DFT results

cubic SrVO3 was studied in BLYP (remark: doubtful), where its highest spin moment of any atom equals 0.247 Bohr magnetons.
Within GGA-PBE, Y3Fe2Si3 (space group Cmcm, #63) is found to have a calculated band gap on the k-point mesh, which may exceed the true gap (0 if below 0.1 eV) of 0.00 eV.